Computed values

* monoclinic HfO2 (P21/c), Be on Hf's site, net spin 1 μB at charge -1 and 0 μB at charge -2: r²SCAN (remark: it has rearranged away from the named sites; one charge is never the lowest (negative U); such energies were too low in their lab check) vertical emission energy if radiative (electron capture at charge -1) 3.08 eV